DFT results

crystal, space group, system, functional, remark, result
(0001)-oriented α-Al2O3 with a hydroxylated surface (15.3 bridging OH sites/nm²), -, "band of the O-H stretch of hydrogen-bonded OH bonded to two Al (the lower in wavenumber of 2 such; one mode per cell) at the reacting site after the step O-SiMe3* + ZnEt2 → O-ZnEt* + SiMe3Et (earlier: SiMe3(NMe2) binds at O-H and loses NMe2 as HNMe2), in-plane cell area of 1.4 nm²", DFT-PBEsol, another conformer than in r2SCAN+rVV10; the product may have lower forms, mean length of the stretching bonds 0.996 Å
4H-SiC, P63mc, "interstitial F, 4H polytype, charge +1", DFT-HSE06, "rough, as an atom is too loosely held to be harmonic", on-site force constant of F (softest direction) 1.4 eV/Å²; on-site force constant of F (intermediate direction) 5.3 eV/Å²; on-site force constant of F (stiffest direction) 42.7 eV/Å²